Calculated properties

crystal & symmetry & functional & remark & result \\
\hline
monoclinic Li2PmErSe4 & P2/m & r2SCAN & - & 5d orbital population per Pm atom (occupied states) 1.9; 5d orbital population per Er atom (occupied states) 1.8; 4p orbital population per Se atom (occupied states) 4.8; Se 4p-band center vs. VBM (occupied states) -1.84 eV \\
tetragonal DyPt3B & P4mm & r2SCAN & metallic, and in good metals electrons carry most of the heat & Pugh's ratio B/G 3.16; longitudinal sound velocity v_L 4.19 km/s; shear-wave speed c_s 1.98 km/s; Debye-averaged speed of sound 2.23 km/s; Debye temperature T_D 264 K; minimum lattice thermal conductivity κ_min 0.72 W/m·K \\
tetragonal Sr2CaMg5 & I4/mmm & r2SCAN & - & color coordinate L* 85; redness (a*) -1; CIE 1976 b* coordinate 1; CIELAB chroma 1 \\
hexagonal Sb5O7I & P-62c & r²SCAN+rVV10 & - & 5p orbital population per I atom (occupied states) 5.5; I 5p-band center vs. VBM (occupied states) -0.58 eV \\
Li4Ca3Sn2N6 & C2/m & r2SCAN & - & splitting of the top two valence bands 0.13 eV \\
triclinic AgS2O6Cl2 & P-1 & r²SCAN+rVV10 shifted to the HSE06 gap & - & index of refraction at 589 nm along a principal axis tilted 49° from b 1.72; refractive index (589 nm, 39° from c) 2.12; refractive index for 589 nm light polarised at an angle of 8° to the a-axis 3.15 \\
CaTiSi2O7 & C2 & r²SCAN shifted to the HSE06 gap & - & c-axis refractive index at 589 nm 1.85; refractive index n_b at 589 nm 1.88; RI (589 nm, ⊥ bc plane) 1.90 \\
tetragonal TlCu4Se3 & P4/mmm & r2SCAN & - & Cu–Se nearest-neighbor distance 2.41 Å; Tl–Se nearest-neighbor distance 3.43 Å \\
tetragonal Pb2EuAtF5 & P4/nmm & r2SCAN & - & europium electric field gradient (V_zz) 4.60 ×10²¹ V/m²; europium electric field gradient (EFG) asymmetry parameter 0.00; Eu quadrupolar coupling magnitude 101 MHz; highest NQR transition frequency for Eu 30.2 MHz; astatine electric field gradient (V_zz) 11.0 ×10²¹ V/m²; astatine electric field gradient (EFG) asymmetry parameter 0.00 \\
MnB2S4O16 & P21/c & HSE06 & - & computed lowest direct bandgap 6.81 eV \\
orthorhombic Nb6GaC4 & Cmcm & r2SCAN & - & imaginary part of the interband dielectric function at 0.5 eV 80; imaginary part of the interband dielectric function at 0.75 eV 57; imaginary part of the interband dielectric function at 1 eV 46; imaginary part of the interband dielectric function at 1.25 eV 35; imaginary part of the interband dielectric function at 1.5 eV 27; imaginary part of the interband dielectric function at 2 eV 21 \\
TiMo2C2 & C2/c & r2SCAN & - & shear modulus 153 GPa; E 380 GPa; Poisson's coefficient ν 0.24; ρ 7.49 g cm⁻³; bulk modulus of elasticity 242 GPa; universal elastic anisotropy index 0.30 \\
monoclinic KZrPS5 & C2/m & r²SCAN+rVV10 & - & average Bader charge of K 0.86 e; average Bader charge of Zr 2.16 e; average Bader charge of P 1.63 e; average Bader charge of S -0.93 e \\
cubic FrCaBr3 & Pm-3m & r²SCAN+rVV10 & - & francium electric field gradient (V_zz) 0.00 ×10²¹ V/m²; calcium electric field gradient (V_zz) 0.00 ×10²¹ V/m²; bromine electric field gradient (V_zz) 7.99 ×10²¹ V/m²; bromine electric field gradient (EFG) asymmetry parameter 0.00; Br quadrupolar coupling magnitude 59.7 MHz; highest NQR transition frequency for Br 29.8 MHz \\
orthorhombic Ba2CoF6 & Cmce & r²SCAN+U & - & E above hull 30 meV atom⁻¹; ρ 4.92 g cm⁻³ \\
tetragonal CaV2Ru3 & P4/mmm & r2SCAN & - & V–Ru nearest-neighbor distance 2.49 Å; smallest calcium–calcium separation d_min 3.02 Å \\